Compound	Case	Functional	Remark	²⁵Mg Fermi contact term a_iso [MHz]	b(²⁵Mg) = (A∥ − a)/2 [MHz]
B1 MgO	defect pair of O-site N and an O vacancy defect, charge 0, spin 1/2, about C2v symmetry, nucleus: Mg with 5 O at 2.02 to 2.09 Å, with the most spin, mean of 2 alike	DFT-HSE06	the isotropic part lacks core polarization	-13.8	-1.58